Simulation summary

Calculations on the (001) face of tetragonal Sc₂TiMnSi₂ (No. 115) (21.1 Å thick) with PBEsol yield a mean distance to the nearest neighbour of 2.598 Å, a distance between the film's outermost nuclei of 18.74 Å and a shortest distance between two atoms of 2.529 Å.

Calculations on SrScAs (P4/nmm) with PBEsol yield a formation energy of -0.93 eV/atom.

Calculations on monoclinic ordered Ba₀.₅Ca₀.₅Al₂O₄ (No. 6) with BLYP (remark: doubtful) yield a hole mass (harmonic mean over directions) of 2.768 m_e.

Calculations on Cd substituting for Mg in MgTe (R-3m) (1 in 14) with HSE06+D3(BJ) yield a substitution energy of 1.01 eV.

With r2SCAN, we obtain for the (110) face of tetragonal Rb₄HfTe₄ (No. 121) (20.9 Å thick) a surface energy of 0.21 J/m2.

Calculations on the (110) surface of Al2PAs (I-42d) (7.9 Å film) with HISS yield a computed smallest direct gap of 2.555 eV.

With HSE06, we obtain for a bismuth atom occupying a tellurium lattice site (Bi_{Te}) in rhombohedral CsLaTe₂ (No. 166) (1 in every 14 substituted) a computed widest gap near the Fermi level of 1.081 eV, a net spin moment of the cell of 1 μB and a largest spin moment on one atom of 0.492 μB.

With LDA, we obtain for the (110) surface of IrCuO4 (I41md) (6.6 Å film) a density of states within about 0.2 eV of the Fermi level of 0.707 states/eV per atom.

Calculations on triclinic ordered KSbS₀.₅TeSe₀.₅ (No. 1) with r2SCAN yield a formation energy of -0.70 eV/atom.

Calculations on the (101) surface of Ti3FeRh2 (P4/mmm) (8.4 Å film) with HSE06 yield a computed band gap of 0.00 eV.

Calculations on tetragonal Fe₄Co₃Pd (No. 141) with r2SCAN yield a lowest optical phonon at the zone centre (negative if imaginary) of 71.40 cm⁻¹.

With PBEsol, we obtain for Ca4Ag2InGa (R-3m) a lowest optical phonon at the zone centre (negative if imaginary) of 55.97 cm⁻¹.

Calculations on Pt substituting for Ni (site 2 of 4) in Sc3Ni7P4 (C2/m) (1 in 14) with SevenNet-l3i5 (machine-learned potential) yield a substitution energy of 0.11 eV.

With SCAN+rVV10, we obtain for Yb3Pt4 (R-3) a density of states within about 0.4 eV of the Fermi level of 0.496 states/eV per atom.

With HSE12, we obtain for cubic Sr₄As₂Te (No. 227) a bulk modulus of 30 GPa.

With PBEsol, we obtain for MgIrGe (P-62m) a volume of 15.8 Å³/atom.

With LDA, we obtain for a neutral bromine monovacancy (V_{Br}) (next to 3 Ca) in a sheet of Ca₂MnBr₆ (27-site supercell) (remark: doubtful) an electron affinity of 3.92 eV.

Calculations on a neutral oxygen monovacancy (V_{O}) (next to 1 Cd, 1 Mg and 2 Sn) in orthorhombic ordered Mg₁.₅Cd₀.₅SnO₄ (No. 44) (pure-element reservoirs, 28-atom supercell) with LAK (remark: doubtful: it includes the strain energy of another functional's geometry) yield a formation energy of 4.32 eV.

With r2SCAN, we obtain for the (110) face of tetragonal Fe₂CoNi₄ (No. 139) (7.0 Å thick) a work function of 4.56 eV.

With r2SCAN, we obtain for a lithium atom occupying a palladium lattice site (Li_{Pd}) (next to 10 Pd and 2 Sn) in rhombohedral Pd₅Sn (No. 155) (1 in every 20 substituted) a substitution energy of -0.71 eV.

Calculations on the (001) face of monoclinic ScSeS (No. 12) (15.1 Å thick) with LDA (remark: doubtful: it includes the strain energy of another functional's geometry) yield a surface energy of 0.53 J/m2.

Calculations on orthorhombic ordered Si₀.₅Ge₀.₂₅Sn₀.₂₅ (No. 25) with r2SCAN yield a density of states within about 0.4 eV of the Fermi level of 0.077 states/eV per atom.

Calculations on orthorhombic YHfIr₂ (No. 71) with SG4 yield a density of states within about 0.4 eV of the Fermi level of 0.625 states/eV per atom.

Calculations on the (100) surface of Co8Pt3 (C2/m) (7.8 Å film) with PBEsol yield a computed band gap of 0.00 eV.